Computed values

Q: What does r2SCAN+U give for K₂Mn₂O₃ (P2₁/c, No. 14)?
A: The ρ is 3.51 g/cm³ and the energy relative to competing phases is -42 meV per atom.

Q: What does r2SCAN give for Mn₂Ga₆P (R-3m, No. 166)?
A: The ρ is 5.52 g/cm³, the energy relative to competing phases is 266 meV per atom, the cohesive energy is 2.97 eV atom⁻¹ and the total density of states (TDOS) at E_F is 0.16 per eV per atom.

Q: What does r2SCAN give for LaAl3C3 (P63/mmc)?
A: The ρ is 4.51 g/cm³, the energy relative to competing phases is 39 meV per atom, the cohesive energy is 5.63 eV atom⁻¹ and the total density of states (TDOS) at E_F is 0.06 per eV per atom.

Q: What does r2SCAN+U give for Fr₂NiFeO₄ (P2₁/m, No. 11)?
A: The ρ is 6.81 g/cm³ and the energy relative to competing phases is 38 meV per atom.

Q: What does r2SCAN+rVV10 give for ZrW₂O₇ (P2₁, No. 4)?
A: The ρ is 8.01 g/cm³, the energy relative to competing phases is 48 meV per atom, the cohesive energy is 6.96 eV atom⁻¹ and the total density of states (TDOS) at E_F is 0.06 per eV per atom.

Q: What does r2SCAN give for LaLu₂N₃ (P6₃/mmc, No. 194)?
A: The ρ is 10.02 g/cm³ and the cohesive energy is 6.32 eV atom⁻¹.

Q: What does r2SCAN give for ScGaN2 (P3m1)?
A: The ρ is 5.06 g/cm³ and the cohesive energy is 5.34 eV atom⁻¹.

Q: What does r2SCAN give for Mg₂SiO₄ (Fddd, No. 70)?
A: The ρ is 2.43 g/cm³, the energy relative to competing phases is 91 meV per atom and the cohesive energy is 5.77 eV atom⁻¹.
Experimentally, Mg2SiO4 (forsterite, Pnma) has a density of 3.22 g/cm³ (specific gravity).